First-principles data

CsAuSeS2 [C2/c] / r²SCAN+rVV10 shifted to the HSE06 gap / static index of refraction (electronic only) 2.36 / high-frequency dielectric constant 5.56 / refractive index at 589 nm 2.54 / optical anisotropy Δn in the long-wavelength limit 0.286 / Δn(589 nm) 0.380 / direct optical absorption onset E_onset at 1 μm⁻¹ 2.73 eV
CsBe2TiF8 [P-1] / r²SCAN+U shifted to the HSE06 gap / static index of refraction (electronic only) 1.42 / high-frequency dielectric constant 2.01 / refractive index at 589 nm 1.43 / optical anisotropy Δn in the long-wavelength limit 0.009 / Δn(589 nm) 0.009 / Abbe number Vd 84
RuXeF7 [P2_1/c] / r²SCAN+rVV10 shifted to the HSE06 gap / static index of refraction (electronic only) 1.73 / high-frequency dielectric constant 2.98 / refractive index at 589 nm 1.77 / optical anisotropy Δn in the long-wavelength limit 0.173 / Δn(589 nm) 0.188 / Abbe number Vd 24
K2BO3 [P6_3/mmc] / r²SCAN shifted to the HSE06 gap / static index of refraction (electronic only) 1.71 / high-frequency dielectric constant 2.92 / refractive index at 589 nm 2.60 / optical anisotropy Δn in the long-wavelength limit 0.362 / Δn(589 nm) 1.617 / direct optical absorption onset E_onset at 1 μm⁻¹ 2.13 eV